Ge, Au interstitial (Au_i), lowest-energy state along the hop path | r2SCAN (remark: this method missed its lab check) | lowest eigenvalue of the elastic dipole tensor in charge state +1, with the Fermi level at the VBM (positive for lattice expansion) 8.7 eV | median eigenvalue of P_ij for q = +1 and E_F = E_v (positive = lattice expansion) 11.7 eV | elastic dipole tensor, max. principal value (q = +1, E_F at VBM, > 0 for expansion) 11.7 eV
reaction MoH2Cp2(g) + 4 CH3OH(g) → Mo(s) + 5 C2H4(g) + 4 HCHO(g) | RPBE//rev-vdW-DF2 (remark: this method missed its lab check, putting depositions too far uphill) | ΔE_rxn (electronic) 3.33 eV | free energy of reaction, ΔG_r, at 200 °C and a partial pressure of 1 bar for each gas -0.30 eV | free energy of reaction, ΔG_r, at 300 °C and a partial pressure of 1 bar for each gas -0.96 eV | free energy of reaction, ΔG_r, at 400 °C and a partial pressure of 1 bar for each gas -1.62 eV
the gas-phase dissociation SeCl(NMe2)⁻ (in loosely held pieces) → SeCl⁻ + NMe2 | ωB97M-V//ωB97X-D3(BJ) (remark: not checked against measurements) | energy change on dissociation at 0 K 1.53 eV
H/GaN(0001) (adsorbed H outside the reacting site, 1 Mg atom in the nearest like top-layer site not bonded to it), reaction NH3(g) + CH3* → NH2* + CH4(g) (exchange with a surface group; the molecule's H atom bonds to the surface group's C atom, and the rest of the molecule stays on the surface) at a surface Ga atom, θ_H = 0.75 ML, neighbouring Ga site occupied by H, cell area 1.05 nm² | r²SCAN+rVV10 (remark: other bonds change too; the surface rearranged as it relaxed) | d(H–C) at the TS (bond formed) 1.29 angstrom | R(N-H) in the transition-state geometry, bond broken 1.51 angstrom | R(Ga-C) in the transition-state geometry, bond broken 2.26 angstrom | lower limit of the transition-state imaginary frequency 978 cm-1
Au [Fm-3m], Co substituting for Au at the (111) coherent twin boundary | PBEsol on r²SCAN geometries (remark: not checked against measurements) | segregation energy at the site closest to the fault plane (negative = bound) 0.057 eV | segregation energy at the lowest-energy site near the fault (negative = bound) 0.036 eV
a-InGaZnO4, O atom (bonded to 1 In and 3 Zn; 2.83 Å from the defect) at an O vacancy holding two H (charge +2; as one H on metal and a hydroxyl; the missing O was bonded to 3 In; nearest metals In at 2.0 Å, In at 2.1 Å, In at 2.3 Å, Zn at 3.1 Å and In at 3.2 Å) | LAK on r²SCAN geometries (remark: such values missed their lab check; a learned potential made the glass) | ¹⁷O quadrupolar coupling constant C_Q -1.19 MHz
the first transition state in the aqueous oxidation of the Si-Ge bond of Si(GeH3)(OH)2-GeH3 (a cluster model of SiGe) by HO2⁻, 3 further explicit waters, etchant at 1 mol/L, multistep oxidation; at this point: Si-O forms | ωB97M-V/SMD//B3LYP-D4 | Si-Ge Wiberg bond order (bond to the leaving group) 0.90 | charge of the central Si in Knizia's intrinsic atomic orbital scheme 1.17 e | partial charge on the leaving germanium from intrinsic atomic orbital analysis 0.16 e | Si-O WBO (bond being formed) 0.18
bare W(110) against amorphous Si3N4 having 4.3 NH2 and 4.3 NH sites per nm², initial uptake of Mo(CO)6 after the inhibitor 1,2,4-triazole (100 Pa; a full layer wherever it stays), gas-phase precursor at a pressure of 10 Pa | transition-state theory on rev-vdW-DF2//r²SCAN+rVV10 (no better than guessing on published processes) (remark: this method missed its lab check on sticking probabilities; first steps on ideal surfaces, not a film's selectivity; one patch of a glass that a learned potential made; the slab has a lower form; this approach missed its lab check on selectivity; uptake on W(110) may be too high) | log10 of the uptake rate ratio of W(110) to Si3N4 at 150 °C 12.5
wurtzite GaN alloyed with Y at 8.33% of the cation sites, single-domain (0001) epitaxial film, 0% biaxial strain, alloy modeled by one Ga44Y4N48 SQS | PBEsol (remark: the same calculation in r2SCAN+rVV10 missed its lab check) | effective piezoelectric coefficient d33,f of a clamped film along the film normal 3.51 pm/V
the gas-phase reaction SiH2Me2 → SiHMe + CH4 | PBE0-D3(BJ) | ΔH(298 K) of reaction 232.1 kJ/mol | ΔS_rxn at 298 K and 1 bar 150 J/(mol K)
wurtzite BeO, H interstitial next to the H interstitial (H_i–H_i), charge-state-specific ground-state geometry | HSE06 (remark: the pair may not be bound; not checked against measurements) | V_rel (q = -2, E_F = VBM) 13.7 Å^3 | ΔV_rel (q = -2, E_F = E_C) -2.4 Å^3 | sensitivity of the defect formation energy to biaxial tensile strain in the (001) plane, charge state -2, electron chemical potential at the VBM -397 meV/% | ∂E_form/∂ε for [100] uniaxial loading with free lateral relaxation, tensile strain positive, charge -2, Fermi energy at the VBM -149 meV/%
single gas-phase pair of neutral Co and Ag atoms, most stable electronic state found, E = 0 for the dissociated atoms | scalar-relativistic Hartree-Fock (remark: not checked against measurements) | pair interaction energy at an interatomic distance of 0.3 Å 8089.3 eV | pair interaction energy at an interatomic distance of 0.35 Å 5437.7 eV | pair interaction energy at an interatomic distance of 0.4 Å 3778.8 eV | pair interaction energy at an interatomic distance of 0.45 Å 2716.7 eV | pair interaction energy at an interatomic distance of 0.5 Å 1996.1 eV | pair interaction energy at an interatomic distance of 0.6 Å 1049.4 eV
gas-phase dissociation RhMe3⁻ → RhMe2⁻ + CH3 | ωB97M-V//ωB97X-D3(BJ) (remark: not checked against measurements) | energy change on dissociation at 0 K 2.03 eV
elementary step CH3C(CH2)CH3* → CH3C(CH2)CH2* + H* at the Al/Sc-terminated (111) surface of Al3Sc | r²SCAN+rVV10//rev-vdW-DF2 (remark: not checked against measurements) | reaction energy relative to isolated adsorbed species, without coadsorbate interactions -0.21 eV
loss of one O atom from adsorbed HCOOH to the Cu(111) surface, leaving CHOH* and O* | optB88-vdW//rev-vdW-DF2 (remark: not checked against measurements) | reaction energy relative to isolated adsorbed species, without coadsorbate interactions 1.63 eV
single gas-phase pair of neutral Fe and Rh atoms, most stable electronic state found, E = 0 for the dissociated atoms | scalar-relativistic LDA (remark: not checked against measurements) | pair interaction energy at an interatomic distance of 0.25 Å 11795.8 eV | pair interaction energy at an interatomic distance of 0.3 Å 7558.1 eV | pair interaction energy at an interatomic distance of 0.35 Å 5070.0 eV | pair interaction energy at an interatomic distance of 0.4 Å 3521.4 eV | pair interaction energy at an interatomic distance of 0.45 Å 2512.8 eV | pair interaction energy at an interatomic distance of 0.5 Å 1843.4 eV
splitting of a free TiBr3 molecule into neutral TiBr2 and Br fragments | r²SCAN-D4//ωB97X-D3(BJ) (remark: not checked against measurements) | bond dissociation energy at 0 K 4.01 eV
HF-induced Si–Si bond scission in the silicon model cluster Si(SiH3)F2–SiH3 in the aqueous phase, 6 extra explicit H2O, [etchant] = 1 M, associative pathway | PBE0-D3(BJ)/SMD//B3LYP-D4 (remark: this method missed its lab check; in ωB97M-V/SMD it lies below a neighboring minimum, so is no barrier from that side) | free energy at 25 °C of the third activated complex (2 hydrogen transfers) with the separated reactants taken as zero 66.7 kJ/mol
RhAl [Pm-3m], bound O–vacancy pair, with the vacancy on the Al site,, O with 4 Al and 1 Rh neighbors, one Rh leaving its site to form the antisite Rh_Al | r2SCAN | d_min(O-Al) 1.95 angstrom | d_min(O-Rh) 2.11 angstrom | d(O–V_Rh) with the vacancy at the nearest ideal Rh site 1.15 angstrom
rock salt AlN with Ca on 12.5% of the cation sites and Si on 12.5% of the cation sites, stress-free, one quasi-random Al36Ca6Si6N48 cell | r²SCAN+rVV10 | ECN(N) 5.3 | mean bond length at N sites 2.028 angstrom
a-Ga2O3, Ga atom (neighbours O at 1.88, 1.91 and 1.97 Å; nearest metal Ga at 2.81 Å; 1.73 Å from the defect) with the most spin in its sphere at an O vacancy (charge +1; the missing O was bonded to 3 Ga; nearest metals Ga at 1.7 Å, Ga at 2.3 Å, Ga at 3.1 Å, Ga at 3.3 Å and Ga at 3.6 Å) | HSE06 on r²SCAN geometries (remark: not checked against measurements; a learned potential made the glass; this method's Ga and In couplings were 30 to 70% too small in two measured radicals; the isotropic part lacks core polarization; this form is never the stable one in HSE06) | isotropic ⁶⁹Ga hyperfine interaction A_iso 4176 MHz | principal value of A(⁶⁹Ga) with the smallest magnitude 4090 MHz | principal ⁶⁹Ga HFCC (middle in magnitude) 4090 MHz | largest-magnitude ⁶⁹Ga A-tensor principal component 4347 MHz
freestanding HfO2 membrane with (101) faces and 8 cation layers, derived from the polar oIII polymorph (Pca2_1), polarization along c, fluorine substituted for oxygen 2:1 on both surfaces, 1 O replaced per surface per 36 Å² cell | HSE06 on r²SCAN+rVV10 geometries (remark: not checked against measurements; includes the effect of the field from its faces' net charge; it may have no barrier to the lower form; only metastable) | surface excess energy per unit area, averaged over the top and bottom surfaces and referenced to the crystal and free HF and H2O at 0 K 0.496 J m⁻² | energy measured from bulk monoclinic (P21/c) and reservoirs of free HF and H2O at 0 K 213.2 meV per cation | E_sub per substitution of 2 F for one O on the pristine slab, using HF and producing H2O (negative when energetically favoured) -3.243 eV
alpha-quartz SiO2 [P3_221], substitutional Fe on the Si site (FeSi), net magnetization 5 μB (q = -1), 4 μB (q = -2) | HSE06 (remark: such values missed their lab check) | Franck–Condon shift d_FC in charge state -1, from the geometry of charge state -2 1.22 eV | S (q = -1, from the q = -2 geometry) 25 | effective vibrational quantum ħΩ at charge -1 along the generalized coordinate Q between charge states -1 and -2 40 meV | Franck–Condon shift d_FC in charge state -2, from the geometry of charge state -1 1.16 eV | S (q = -2, from the q = -1 geometry) 26 | effective vibrational quantum ħΩ at charge -2 along the generalized coordinate Q between charge states -1 and -2 36 meV
hydroxylated rutile SnO2(110), with 4.7 terminal OH and 4.7 bridging OH per nm², reaction O-H* + HfCl4 → O-HfCl3* + HCl (first ligand exchange), 1.29 nm² cell | RPBE//r²SCAN+rVV10 (remark: r2SCAN+rVV10 missed its lab check on barriers; a higher saddle may lie on the way; sensitive to the slab's thickness) | E_TS relative to separated reactants 0.46 eV | reverse reaction barrier relative to the adsorbed product state 0.12 eV